DFT results

r²SCAN on HSE06 geometries run on h-boron nitride, C_B–Vac_N center, at the measured lattice, charge -1, spin 1/2, about C1 symmetry, nucleus: N with 3 B at 1.44 to 1.47 Å, 2.83 Å from the atom with the most spin (remark: this charge is never the stable one; in a test radical the isotropic part was over 25% off the all-electron value) finished: a_iso(¹⁴N) = 1.58 MHz, ¹⁴N anisotropic hyperfine constant b (A∥ = a + 2b) = 1.63 MHz
DD-PBE0 on HSE06 geometries run on 2H-aluminum nitride, Be_Al–Vac_N center, charge -1, spin 1/2, about Cs symmetry, nucleus: N with 4 Al at 1.88 to 1.90 Å, 1.9 Å from the atom with the most spin finished: a_iso(¹⁴N) = 17.5 MHz, ¹⁴N anisotropic hyperfine constant b (A∥ = a + 2b) = 1.51 MHz, ¹⁴N NQCC = 0.13 MHz, Voronoi spin population of the atom = 0.035 electrons
r²SCAN on HSE06 geometries run on wurtzite gallium nitride [#186], Be_Ga center, charge 0, spin 1/2, about C3v symmetry, nucleus: N with 3 Ga at 1.94 Å, with the most spin (remark: in a test radical the isotropic part was over 25% off the all-electron value) finished: a_iso(¹⁴N) = 51.5 MHz, ¹⁴N anisotropic hyperfine constant b (A∥ = a + 2b) = 34.4 MHz
PBEsol on HSE06 geometries run on beta-silicon nitride, Hf_Si–O_N center, charge 0, spin 1/2, on the N site with 3 Si at a mean 1.73 Å, about Cs symmetry, nucleus: N with 3 Si at 1.73 to 1.75 Å, 3.21 Å from the atom with the most spin (remark: this charge is never the stable one) finished: a_iso(¹⁴N) = 19.6 MHz, ¹⁴N anisotropic hyperfine constant b (A∥ = a + 2b) = 1.19 MHz, ¹⁴N NQCC = -2.02 MHz, Voronoi spin population of the atom = 0.044 electrons